First-principles data

Within r2SCAN, Y3Co (Pnma) (partner: MgO(001), face: (1 0 1)) is found to have a work of adhesion to MgO(001) by r2SCAN of 0.63 J/m², a wetting ratio with MgO(001) by r2SCAN of 0.28 and an energy of the interface with MgO(001) by r2SCAN of 1.60 J/m².

Pnma SrCO3(001) on R-3m Ba3Nb2O8(01-12), fit 2 was studied in r²SCAN+rVV10, where its work of separation equals 0.838 J/m², its shortest distance across equals 2.30 Å and its interface dipole equals -0.768 eV.

Within HSE06 with r²SCAN's spin-orbit shift, a PtTeSe/HfNCl van der Waals heterostructure is found to have a calculated lower sheet's gap of 3.37 eV and a calculated upper sheet's gap of 1.13 eV.

Within r²SCAN+rVV10 with HSE06 band edges, a ScOBr/SnS2 van der Waals heterostructure is found to have an electron barrier from the lower sheet into the upper of 1.65 eV.